First-principles data

[r2SCAN] MgO (Fm3̄m), Va_Mg-Va_O complex, defect charge of 0 (remark: such values missed their lab check, which had only other elements; the frozen core may make Mg's shifts 10 to 20% too large): initial-state EB(defective) − EB(pristine) for Mg 2p, averaged over 4 atoms 2.5 Å from the defect center = 0.33 eV, initial-state EB(defective) − EB(pristine) for Mg 2p, averaged over 2 atoms 3.1 Å from the defect center = -0.22 eV, initial-state Mg 2p core-level binding energy shift relative to the pristine crystal for an atom 3.3 Å from the defect center = 0.51 eV, initial-state EB(defective) − EB(pristine) for Mg 2p, averaged over 4 atoms 3.7 Å from the defect center = -0.22 eV, initial-state Mg 2p core-level binding energy shift relative to the pristine crystal for an atom 5.3 Å from the defect center = -0.44 eV